tetragonal Cu<sub>3</sub>NiSi<sub>4</sub>Zr<sub>2</sub> (P-4m2, tetragonal) was studied in r2SCAN meta-GGA, where its electrons per atom (filled shells, Zr 4d) equals 3.3, its band centre from the Fermi level (filled shells, Zr 4d) equals -2.75 eV, its electrons per atom (filled shells, Ni 3d) equals 8.9, its band centre from the Fermi level (filled shells, Ni 3d) equals -2.47 eV, its electrons per atom (filled shells, Cu 3d) equals 9.7 and its band centre from the Fermi level (filled shells, Cu 3d) equals -4.33 eV. orthorhombic CoPt<sub>2</sub> (Immm, orthorhombic) was studied in r2SCAN meta-GGA, where its electrons per atom (filled shells, Co 3d) equals 7.6, its band centre from the Fermi level (filled shells, Co 3d) equals -2.70 eV, its electrons per atom (filled shells, Pt 5d) equals 9.0 and its band centre from the Fermi level (filled shells, Pt 5d) equals -3.57 eV. triclinic As<sub>2</sub>InO<sub>7</sub>Rb (P-1, triclinic) was studied in r2SCAN meta-GGA, where its electrons per atom (filled shells, As 4s) equals 0.5, its band centre from the valence band top (filled shells, As 4s) equals -8.21 eV, its electrons per atom (filled shells, As 4p) equals 1.2, its band centre from the valence band top (filled shells, As 4p) equals -4.29 eV, its electrons per atom (filled shells, O 2p) equals 5.0 and its band centre from the valence band top (filled shells, O 2p) equals -1.94 eV. Within r²SCAN+rVV10, Cu2HgSnSe4 (Pmn21) is found to have an electrons per atom (filled shells, Cu 3d) of 9.8, a band centre from the Fermi level (filled shells, Cu 3d) of -2.06 eV, an electrons per atom (filled shells, Hg 5d) of 10, a band centre from the Fermi level (filled shells, Hg 5d) of -7.35 eV, an electrons per atom (filled shells, Sn 5s) of 1.3 and a band centre from the Fermi level (filled shells, Sn 5s) of -8.65 eV.